Computed values

We ran PET-OMat-S (machine-learned potential) on a neutral Ga vacancy in cubic Ga1 N1 Y3 (Pm3̄m, #221) (40-atom supercell, referenced to the pure elements) and found that its defect formation energy is 3.24 eV.
When a neutral Si vacancy (site 1 of 2) in monoclinic Ba1 Mn2 O14 Si4 Sr2 (C2, #5) (46-atom supercell, referenced to the pure elements) is calculated with r2SCAN+rVV10 (remark: doubtful: it includes the strain energy of another functional's geometry), the defect formation energy is 9.95 eV.
We ran r2SCAN+SOC on a neutral Au-on-Ag antisite in Au4AgZn2Al (R-3m) (32-atom cell, from the pure elements) (remark: doubtful: it includes the strain energy of another functional's geometry) and found that its defect formation energy is 0.09 eV.
We ran DFT (PBEsol) on a neutral O vacancy in rhombohedral C2 Cr1 O6 Tl1 (R3̄, #148) (30-atom supercell, referenced to the pure elements) and found that its defect formation energy is 4.40 eV.
When a neutral Ca vacancy in tetragonal Ca1 Li1 N1 (P4₂/mmc, #131) (24-atom supercell, referenced to the pure elements) is calculated with r2SCAN meta-GGA, the defect formation energy is 5.25 eV.
We ran DFT (PBEsol) on a neutral O interstitial in rhombohedral Bi3 Ca1 Mg3 (R3̄, #148) (28-atom supercell, referenced to the pure elements) and found that its defect formation energy is -3.84 eV.
When a neutral Bi vacancy (site 2 of 3) in MgBi4O8 (P-1) (26-atom cell, from the pure elements) is calculated with DFT-LDA, the defect formation energy is 6.02 eV.
When a neutral Pt vacancy in rhombohedral Fe3 Ni4 Pt1 (R3̄m, #166) (32-atom supercell, referenced to the pure elements) is calculated with DFT (PBEsol), the defect formation energy is 2.58 eV.